Calculations on Ba substituting for La in La2Au3GaAl4 (space group C222) (1 in 6) with r2SCAN+SOC yield a DOS within ~0.4 eV of E_F of 0.433 states/eV per atom.
Calculations on BaAg2Zn2 (space group I4/mmm) with PET-MAD-S 1.6 (machine-learned potential) yield an arithmetic mean of the Voigt and Reuss shear moduli of 16.91 GPa, a VRH Young's modulus of 45.03 GPa, a single-crystal elastic constant C11 of 78.28 GPa, a single-crystal elastic constant C12 of 18.73 GPa, a single-crystal elastic constant C13 of 37.09 GPa and a single-crystal elastic constant C33 of 59.27 GPa.
With HISS, we obtain for the (010) surface of Na5Cl4Br (space group C2/m) (8.0 Å film) an ionization energy of 7.48 eV.
Calculations on substitutional Sn on the In site (Sn_In) in Y4InS2 (space group P2_1/m) (on 1 of 4 sublattice sites) with r2SCAN-L (remark: doubtful: it includes the strain energy of another functional's geometry) yield a substitution energy of -0.50 eV.
Calculations on MgCdZn3Te5 (space group R3m) with vdW-DF2 yield a m_e* of 0.07 m₀.
With HSE12s, we obtain for Cs2Cu2SSe (space group Amm2) a m_e* of 0.45 m₀.
Calculations on a neutral In antisite on the La site (In_La) in La2Pd4InAl3 (space group C222) (vs. pure elements, 30 atoms/cell) with OFR2 (remark: doubtful: it includes the strain energy of another functional's geometry) yield a formation energy of 2.48 eV.
Calculations on a neutral Ca vacancy defect (Vac_Ca) (7-fold site) in Ca3RhZn3 (space group P-1) (28-atom simulation cell) with DFT (PBEsol) yield a mean outward displacement of first-shell atoms from the defect site of -0.300 Å and a largest displacement of a host atom of 2.256 Å.
Calculations on Pt2NiCuAl6 (space group P3m1) with r2SCAN meta-GGA yield an a-axis lattice constant of 4.156 Å and a lattice constant c of 10.08 Å.
With DFT-LDA, we obtain for RbHg2InTe4 (space group I222) a theoretical smallest direct gap of 1.274 eV.
Calculations on Na2HgF4 (space group C2/m) with DFT (PBEsol) yield a volume per atom of 15.0 Å³ per atom.
Calculations on a 2D slab of LuScS2Br2 (space group Pmm2) (layer count 1) with MS-B86bl (remark: doubtful) yield a CBM depth below vacuum of 4.14 eV.
With B3PW91, we obtain for substitutional Cr on the Co site (Cr_Co) in CoPtF6 (space group R-3) (on 1 of 4 sublattice sites) (remark: doubtful) a theoretical width of the largest electronic gap close to E_F of 1.235 eV.
With MS-B86bl, we obtain for the (10-10) surface plane of Hf6PtP2 (space group P-62m) (19.0 Å slab) a work function Φ of 3.72 eV.
Calculations on substitutional Ta on the Ag site (Ta_Ag) in chalcopyrite AgInSe2 (space group I-42d) (on 1 of 8 sublattice sites) with DFT (PBEsol) (remark: doubtful: it includes the strain energy of another functional's geometry) yield a substitution energy of 2.07 eV.
With MACE-MPA-0 (machine-learned potential), we obtain for Pt2Ni8Ga (space group C2/m) a ΔH_f of -0.14 eV atom⁻¹.
Calculations on substitutional Be on the Pt site (Be_Pt) in Pt3In2 (space group P6_3/mmc) (on 1 of 24 sublattice sites) with DFT (PBEsol) (remark: doubtful) yield a substitution energy of 0.56 eV.
With HSEsol, we obtain for a 2D slab of TeO3 a theoretical width of the largest electronic gap close to E_F of 4.675 eV and a theoretical HOMO-LUMO gap of 4.675 eV.
Calculations on Ge substituting for Si in ZrCoSi (space group Pnma) (25% Ge) with r2SCAN+SOC yield a DOS within ~0.4 eV of E_F of 0.658 states/eV per atom.
Calculations on substitutional Cu on the Cr site (Cu_Cr) in CrPt6In (space group P4/mmm) (on 1 of 4 sublattice sites) with r2SCAN meta-GGA yield a substitution energy of 0.89 eV.
With optB88-vdW, we obtain for a neutral Ge antisite on the Sn site (Ge_Sn) (next to 2 Ge and 2 Si) in SnGe2Si4 (space group Imm2) (28-atom simulation cell) a theoretical width of the largest electronic gap close to E_F of 0.402 eV and a theoretical HOMO-LUMO gap of 0.402 eV.
With r2SCAN meta-GGA, we obtain for SrCa2Au (space group P4mm) a DOS within ~0.4 eV of E_F of 0.818 states/eV per atom.
Calculations on substitutional Ga on the Si site (Ga_Si) in HfSn2SiO8 (space group I-4m2) (on 1 of 4 sublattice sites) with r2SCAN meta-GGA yield a substitution energy of 5.60 eV.
Calculations on a neutral Se antisite on the Pt site (Se_Pt) in TaPtSe2Te2 (space group P-3m1) (24-atom simulation cell) with optB88-vdW yield a DOS within ~0.4 eV of E_F of 0.390 states/eV per atom.
Calculations on Nb3Mo9S6As2Se16 (space group Cm) (long dopant–dopant distance) with r2SCAN meta-GGA (remark: doubtful: it includes the strain energy of another functional's geometry) yield an energy change ΔE on forming the pair from isolated defects of -0.073 eV.
With DFT (PBEsol), we obtain for the (110) surface plane of Ca3Al2Ge4 (space group C2/m) (11.5 Å slab) a work function Φ of 3.41 eV.
Calculations on the (10-10) surface of La3NiIn3Ge2 (space group P-62m) (12.9 Å film) with DFT (PBEsol) yield a surface formation energy of 0.96 J/m².
Calculations on the (100) surface of Ca4Pd2N (space group I4/mmm) (11.7 Å film) with HSE06 hybrid DFT yield a theoretical band gap of 0.00 eV.
Calculations on the (10-11) surface plane of NiCu (space group R-3m) (8.5 Å slab) with r2SCAN+rVV10 yield a magnetization M of 0.35 μB/atom.
Calculations on a neutral Pt-on-Si antisite in PtGaSi (space group P4/nmm) (24-atom cell) with r2SCAN+D3(BJ)-ATM yield a DOS within ~0.4 eV of E_F of 0.342 states/eV per atom.
Calculations on the (001) surface plane of CaNi4Si6 (space group I-42m) (4.2 Å slab) with r2SCAN meta-GGA yield a work function Φ of 4.89 eV.
Calculations on Sc2TiMnSi2 (space group P-4m2) with MVS (remark: doubtful) yield a DOS within ~0.4 eV of E_F of 0.649 states/eV per atom, a spin polarization near the Fermi level of -12.50 % and a largest atomic spin magnetic moment of 3.224 μB.